With PBEsol, we obtain for a Ta-for-Zr substitution (TaZr) in hexagonal ZrHf in P-6m2, No. 187 (1-in-18 doping, with +2% equibiaxial strain parallel to (0001)) a substitution energy of 0.70 eV. With PBEsol, we obtain for the (001) surface of orthorhombic NiLaMg2 in Cmcm, No. 63 (12.4 Å thick) a mean distance to the nearest neighbour of 2.735 Å, a distance between the film's outermost nuclei of 11.32 Å and a shortest distance between two atoms of 2.644 Å.